r2SCAN ΔSCF on r2SCAN+rVV10 geometries predicts that a Si atom (in C6H15O3Si; bonded to 3 O, and to O of the surface) of reacted Si(OEt)4 (split into C6H15O3Si (on Hf and O) and C2H5O (on Hf)) on bare m-HfO₂(001) surface (coverage 0.95 per nm²) (remark: not checked against measurements; the surface is metastable, as it has a lower form; other products may be lower) has a core-level Si 2p3/2 binding-energy shift (relative to Si bonded to 4 O in gaseous Si(OEt)4) of 1.35 eV, an initial-state part of the Si 2p3/2 shift (relative to Si bonded to 4 O in gaseous Si(OEt)4) of 2.47 eV and a final-state (screening) part of the Si 2p3/2 shift (relative to Si bonded to 4 O in gaseous Si(OEt)4) of -1.12 eV.